TaAsO4 (space group No. 14) was studied in r2SCAN, where its density ρ equals 6.59 g/cm3, its formation energy ΔE_cp relative to the most competing phases equals 33 meV per atom and its cohesive energy equals 6.00 eV per atom. Zr3GeO8 (space group Fmm2) was studied in r2SCAN, where its density ρ equals 5.89 g/cm3, its formation energy ΔE_cp relative to the most competing phases equals 85 meV per atom and its cohesive energy equals 6.83 eV per atom. Sc6Ti3C8 (space group No. 162) was studied in r2SCAN, where its density ρ equals 3.95 g/cm3, its formation energy ΔE_cp relative to the most competing phases equals 139 meV per atom, its cohesive energy equals 6.44 eV per atom and its N(E_F) equals 0.50 per eV per atom. MgTiTeO6 (space group No. 163) was studied in r2SCAN, where its density ρ equals 4.90 g/cm3, its formation energy ΔE_cp relative to the most competing phases equals 55 meV per atom and its cohesive energy equals 5.11 eV per atom.